compound; case; theory; remark; result
gas-phase dissociative ionization e⁻ + AlBr3(NHMe2) → AlBr2(NHMe2)⁺ + Br + 2 e⁻; -; ωB97M-V//ωB97X-D3(BJ); not checked against measurements; thermochemical threshold energy at 0 K 10.36 eV
bare W(110); "reaction Si2Cl6 → Si(SiCl3)Cl2* + Cl* at a full inhibitor layer of (dimethylamino)trimethylsilane (bound by SiMe3(NMe2) → SiC5H14N* + ½ H2; 2.0 per nm²), less one molecule per cell,, 1.48 nm² cell, gas at 10 Pa"; transition-state theory on r2SCAN+rVV10; "not checked against measurements; an unconfirmed saddle; other bonds change too; with estimated vibrations"; "log10 of the net rate per site in s⁻¹, ignoring competing reactions (250 °C) 4.1; log10 of the net rate per site in s⁻¹, ignoring competing reactions (400 °C) 4.1; log10 of the net rate per site in s⁻¹, ignoring competing reactions (550 °C) 4.0"